At the r2SCAN+rVV10 level, the reaction (O)2Sn(NMe2)2* + H2O → (O)2Sn(NMe2)(OH)* + HNMe2 (co-reactant's ligand exchange; following O-H* + Sn(NMe2)4 → O-Sn(NMe2)3* + HNMe2 and then O-H* + O-Sn(NMe2)3* → (O)2Sn(NMe2)2* + HNMe2; the grafted Sn is bonded to two O of the surface) on amorphous SiO2 surface with 4.1 OH groups per square nanometer (cell area 1.45 nm²) (remark: this method missed its lab check on barriers; one patch of a glass that a learned potential made) shows an activation energy Ea measured from the adsorbed state of 0.39 eV, an energy of the transition state with respect to the infinitely separated reactants of -0.41 eV, a reverse activation barrier Ea,r with respect to the adsorbed products of 1.17 eV and an overall barrier for reaction and desorption, taken as the largest uphill energy difference from any earlier to any later state of 1.53 eV.